DFT results

Al2 Fe5 Zn1 (I4/mmm) by r2SCAN -> minimum iron–aluminum bond distance d_min 2.53 angstrom, shortest Fe–Fe bond length 2.53 angstrom, minimum iron–zinc bond distance d_min 2.53 angstrom